Crystal, Symmetry, Case, Theory, Remark, Result
β-Si3N4, P6_3/m, "Ir_i center, total magnetic moment 1 μB for q = -2 and 0 μB for q = -3, metastable configuration at q = -3", DD-r2SCAN, one charge is never the lowest (negative U), mass-weighted displacement ΔQ between charge states -2 and -3 1.01 amu^½ Å; ΔR_max between charge states -2 and -3 0.08 Å
near-interface oxygen vacancy in a-Al2O3/a-InGaZn4O7, -, "distance to interface 2 = 5.1 Å, in a-Al2O3, Al coordination number 3", DFT-HSE06, one site in one model; one charge is only metastable; a lower structure may be missing; this method missed its lab check, (+2/+1) charge transition level above the a-InGaZn4O7 VBM 4.51 eV; energy from the +2/+1 transition level up to the amorphous InGaZn4O7 CBM -2.04 eV; (+2/+1) charge transition level above the a-Al2O3 VBM 4.33 eV; energy from the +2/+1 transition level up to the amorphous Al2O3 CBM 1.11 eV; (+2/0) charge transition level above the a-InGaZn4O7 VBM 3.98 eV; energy from the +2/0 transition level up to the amorphous InGaZn4O7 CBM -1.51 eV
anatase TiO2, I41/amd, "Fe on Ti's site, charge +2, spin 2, about Cs symmetry, nucleus: O with 3 Ti at 1.91 to 2.00 Å, 4.28 Å from the atom with the most spin, mean of 2 alike", r2SCAN on HSE06 geometries, "a lower, rearranged state exists; in a test radical the isotropic part was over 25% off the all-electron value", "¹⁷O hyperfine coupling (Axx + Ayy + Azz)/3 -2.08 MHz; axial component of the ¹⁷O hyperfine tensor, (A∥ − A_iso)/2 -1.62 MHz"
hydroxylated α-cristobalite SiO2(101) with 4.9 single silanols per nm², -, "reaction O-SiMe3* + ZrCl4 → O-ZrCl3* + SiMe3Cl (inhibitor's displacement; following O-H* + SiMe3(NMe2) → O-SiMe3* + HNMe2; the grafted Si is bonded to one O of the surface), in-plane supercell area 1.63 nm²", r2SCAN+rVV10, -, "r(Zr-O), bond formed, in the product geometry 1.93 Å"
clean a-InGaZnO4 slab, -, "surface Zn atom (bonded to 3 O, and to N of the adsorbate; 1.6 Å below the adsorbate-free surface's top heavy atom) beside reacted trisilylamine (split into H8NSi3 (on O and Zn) and H (on Ga)), θ = 0.86 nm⁻²", PBEsol ΔSCF on r2SCAN+rVV10 geometries, "its lab check passed, but had no case like this; one small patch, and a learned potential made the glass; its calibration, in a metal, may not carry over; other products may be lower", Zn 2p3/2 XPS peak position on a binding-energy scale zeroed at the adsorbate-free surface's vacuum level and calibrated with one measured line 1027.31 eV
gas-phase reaction CH3CH2OH → CH3CHOH + H, -, -, a collision-limit estimate on PBE0-D3(BJ) with Lindemann falloff, not checked against measurements, "log k upper limit (base 10, k in s⁻¹) at 300 °C and 100 Pa N2 -17.0"
Si–Si bond scission in Si(OH)3-SiH3 (Si cluster model) by aqueous F⁻ in the presence of NH4⁺, -, "reactants plus 3 explicit H2O, preformed etchant complex conc. 1 M, associative mechanism", ωB97M-V/SMD//B3LYP-D4, this method missed its lab check, "effective activation Gibbs energy at 25 °C (maximum rise above the lowest preceding minimum, reactants included) 51.7 kJ mol⁻¹; base-10 logarithm of the per-bond Eyring rate in s⁻¹ at 25 °C and a pre-associated etchant concentration of 1 mol L⁻¹ 3.7"
monoclinic HfZrO4, Pc, "Cu_Hf center, spin magnetic moments of 3 and 2 μB in charge states 0 and -1, respectively", DFT-HSE06, the same atoms are lower as another defect; the spin is unsure; such values missed their lab check, "spectral width of the emission at T = 0 K (e⁻ capture, initial q = 0) 0.49 eV"
"bare NiSi(010), in the setting Pnma, whose b is the shortest axis", -, "F atom (bonded to C; one of 6 alike) of intact adsorbed hexafluorobutadiene, coverage 0.89 per nm²", RPBE ΔSCF on r2SCAN+rVV10 geometries, "its lab check passed, but had no case like this; the thin slab distorts; the surface is metastable, as it has a lower form; at best metastable, as a reacted form is lower", fluorine 1s electron binding energy below the Fermi level after calibration against a single experimental peak 686.10 eV
Sc-doped wurtzite AlN with Sc on 41.7% of cation sites, -, "(0001) thin film, in-plane biaxial strain 0%, one Al28Sc20N48 quasirandom supercell, homogeneous ferroelectric switching along the path through the planar h-BN-like configuration", DFT (LDA), not checked against measurements, polarization reversal barrier 100.6 meV per formula unit; energy difference between the reversed and initial states at fixed dopant positions -2.4 meV per formula unit
clean a-Al2O3 slab, -, "surface Al atom (bonded to 4 O; 2.4 Å below the adsorbate-free surface's top heavy atom) beside reacted TiCl4 (split into Cl3Ti (on Al and O) and Cl (on Al)), θ = 0.90 nm⁻²", HSE06 ΔSCF on r2SCAN+rVV10 geometries, "its lab check passed, but had no case like this; one small patch, and a learned potential made the glass; other products may be lower", Al 2p3/2 core-level shift with respect to the substrate line 0.42 eV
HCN adsorbed on Al/Ni-terminated NiAl(110), -, -, r2SCAN+rVV10//rev-vdW-DF2, the same calculation in rev-vdW-DF2 missed its lab check, adsorbate binding energy (negative = attractive) -1.52 eV; E_f [CH4(g)/NH3(g)/H2(g) reference] 2.06 eV
"polar orthorhombic (Pca21) HfO2 with Al on 3.12% of the cation sites, Sc on 3.12% of the cation sites and compensating vacancies on 1.56% of the O sites", -, "stress-free, one quasi-random Hf30AlScO63 cell", r2SCAN+rVV10, -, effective coordination number of aluminum 4.7; average length of bonds to Al 1.888 Å; effective coordination number of hafnium 6.6; average length of bonds to Hf 2.125 Å; effective coordination number of scandium 6.7; average length of bonds to Sc 2.149 Å
reaction H2* → 2 H* on Ru(0001) precovered with 1.9 dmbd per nm², -, "1.59 nm² cell, dmbd: 2,3-dimethylbutadiene", optB88-vdW//rev-vdW-DF2, the same calculation in rev-vdW-DF2 missed its lab check on clean surfaces' barriers, "Ea of the reverse step, with the products adsorbed apart as the reference 0.65 eV; transition-state energy relative to the gas-phase reactant -0.29 eV"
isolated slab with 6 metal-atom layers built from bulk ferroelectric Pca21 HfO2 in the (100) orientation, -, "polar axis ∥ c, double-sided H2O adsorption at 2 per 25 Å² per face", r2SCAN+rVV10, not checked against measurements, "energy above the monoclinic bulk (space group P21/c), with H2O referenced to the free molecule at 0 K 31.6 meV per cation; total energy of the corresponding bulk phase relative to the bulk m-phase (P21/c) 44.8 meV per cation"
gas-phase reaction P(OEt)3 → PH(OEt)2 + MeCHO, -, -, CCSD(T)//PBE0-D3(BJ), not checked against measurements, enthalpy change of the reaction at 298 K 135.3 kJ mol⁻¹